Simulation summary

Crystal; Space group; System; Theory; Remark; Result; observed
hafnium trisulfide; No. 11; nickel-for-sulfur substitution (site 3 of 3), x_Ni = 8.33%; HSE06; -; "calculated widest gap near the Fermi level 1.644 eV; calculated gap between filled and empty levels 1.644 eV"; undoped HfS3 (ZrSe3 type, P21/m): optical gap = 1.95 eV (diffuse reflectance spectroscopy)
Cd4MgS3Te2; No. 119; -; HSE06; -; formation energy -0.77 eV per atom; -
1T-vanadium disulfide; No. 164; silver-for-vanadium substitution, 1 out of 9; r2SCAN+D3(BJ); -; "density of states within about 0.4 eV of the Fermi level 0.523 states/eV per atom; spin polarisation near the Fermi level 54.53 %; net spin moment of the cell 7.021 μB; largest spin moment on one atom 1.141 μB"; -
Cd3MgS3Se; No. 1; copper-for-cadmium substitution (next to 3 S and 1 Se), 1 out of 12; LDA; -; "net spin moment of the cell 1 μB; largest spin moment on one atom 0.313 μB"; -
AlAgCo2; No. 187; -; r2SCAN; doubtful; largest spin moment on one atom 1.514 μB; -
Ni4Hf8As3P; No. 8; -; optB88-vdW; doubtful: it includes the strain energy of another functional's geometry; formation energy -0.82 eV per atom; -
(110) Al3Ni2Mn surface; No. 123; 7.9 Å thick film; PBEsol; -; "mean distance to the nearest neighbour 2.444 Å; distance between the film's outermost nuclei 6.221 Å; shortest distance between two atoms 2.373 Å"; -
Cd4Se3Te; No. 156; phosphorus-for-selenium substitution (site 1 of 6), 1 out of 18; HSE06; -; calculated gap between filled and empty levels 0.000 eV; -
(11-20) Bi2AsS surface; No. 166; 6.0 Å thick film; HSE06; doubtful; density of states within about 0.2 eV of the Fermi level 0.349 states/eV per atom; -
Zn3Cd5Se8; No. 156; neutral cadmium-on-zinc antisite (site 3 of 3), 48-atom supercell, elemental reference states; vdW-DF2; doubtful: it includes the strain energy of another functional's geometry; formation energy 0.50 eV; -
LaCu2F6; C2/m; (110) surface, 7.4 Å film; WC; -; ionization potential 5.61 eV; -
VZnMgO4; No. 74; -; r2SCAN; -; net magnetic moment 0.14 μB per atom; -
Mg2HfPd9; P4/mmm; -; BEEF-vdW; -; density of states within about 0.4 eV of the Fermi level 0.798 states/eV per atom; -
(001) InCa3N3 surface; No. 63; 10.0 Å thick film; PBEsol; -; electron affinity 3.22 eV; -
C14 Laves phase Re2U; -; -; PBEsol+SOC; -; calculated band gap 0.00 eV; -
(311) calcium fluoride surface; No. 225; 6.5 Å thick film; r2SCAN; -; ionization potential 8.37 eV; CaF2 (Fm-3m): ionisation energy = 11.96 eV (printed as work function, Fermi energy plus half the gap)
In3GaSbAs3; Pm; -; PET-MAD-S 1.6 (machine-learned potential); -; volume 28.8 Å³ per atom; -
Ni3Co2V; No. 8; -; r2SCAN; doubtful; "density of states within about 0.4 eV of the Fermi level 0.888 states/eV per atom; spin polarisation near the Fermi level -48.03 %; largest spin moment on one atom 1.748 μB; energy of mixing from VNi5 and VCo5 in the C2/m structure 14.59 meV/atom"; -
(11-20) HgCdMg2Te4 surface; No. 156; 9.2 Å thick film; HSE06; -; calculated smallest direct gap 2.355 eV; -
(100) MoNb5Ti2 surface; No. 139; 4.6 Å thick film; HSE06; -; density of states within about 0.2 eV of the Fermi level 1.109 states/eV per atom; -
Hf2Ni2Si3; P21/m; neutral Si vacancy (6-fold site), 28-atom cell; vdW-DF2; -; density of states within about 0.4 eV of the Fermi level 0.454 states/eV per atom; -
NaZnSO4F; C2/c; neutral S vacancy, 32-atom cell, from the pure elements; HSE06; doubtful: it includes the strain energy of another functional's geometry; formation energy 15.09 eV; -
Sn3SiGe2N8; No. 8; -; rev-vdW-DF2; doubtful: it includes the strain energy of another functional's geometry; formation energy -0.07 eV per atom; -
Zn4Pd4La3; No. 12; gallium-for-zinc substitution, 1 out of 12; PET-OMat-S (machine-learned potential); -; substitution energy -0.35 eV; -